Within PBEsol, Sr4Ni3As (Pmm2) is found to have a density of states within about 0.2 eV of the Fermi level of 0.602 states/eV per atom, a shear modulus (Hill average) of 20.19 GPa, a Young's modulus (Hill average) of 51.38 GPa, a Poisson's ratio (Hill average) of 0.272, a longitudinal speed of sound in a polycrystal of 3.619 km/s and a transverse speed of sound in a polycrystal of 2.025 km/s.

Within r2SCAN, tristrontium aluminate (I4/mmm) is found to have a hole mass (harmonic mean over directions) of 1.085 m_e.

Within PBEsol, CoLa2Ni4Si3 (P-4m2) ([100]–[001] shear strain: +5.4%) is found to have a net magnetic moment of 0.2 μB per atom.

Mg5PbSSe5 (R3) (on the lattice of Mg5HgSSe5) was studied in PBEsol, where its mean electron effective mass equals 0.31 electron masses.

Within MACE-MPA-0 (machine-learned potential), Ta4VPd (Amm2) (+3% uniaxial strain along [100]) is found to have a volume of 17 Å³ per atom.

Within r2SCAN, Pb6CdSTe6 (R3m) (+0.5% biaxial strain in the (0001) plane) is found to have a lattice constant a of 4.542 Å, a lattice constant c of 76.96 Å, a density of 7.802 g/cm³, a mean distance to the nearest neighbour of 3.171 Å, a shortest distance from Cd to its first shell of neighbours of 3.089 Å and a longest distance from Cd to its first shell of neighbours of 3.093 Å.

MgMn3Hg2Te6 (C2) was studied in r2SCAN, where its net magnetic moment equals 1.2 μB per atom.

Within HSE06, BeGePSb (Cc) (remark: without LO-TO splitting) is found to have a highest zone-center phonon frequency of 601 cm⁻¹.

AgAu4Sn3Sr2 (P-4m2) ((001) biaxial strain, ε_∥ = +2%, ε_⊥ = 0) was studied in r2SCAN, where its mean distance to the nearest neighbour equals 2.917 Å, its shortest distance from Ag to its first shell of neighbours equals 2.785 Å and its longest distance from Ag to its first shell of neighbours equals 2.785 Å.

oxygen (Cmcm) was studied in BEEF-vdW, where its volume equals 13 Å³ per atom.

Ba2Se3 (P-1) was studied in PBEsol, where its shear modulus (Hill average) equals 9.22 GPa, its Young's modulus (Hill average) equals 25.55 GPa, its Poisson's ratio (Hill average) equals 0.386, its longitudinal speed of sound in a polycrystal equals 3.092 km/s and its transverse speed of sound in a polycrystal equals 1.332 km/s.

LaLiO2 (R-3m) was studied in MACE-MPA-0+D3(BJ) (machine-learned potential), where its volume equals 14 Å³ per atom.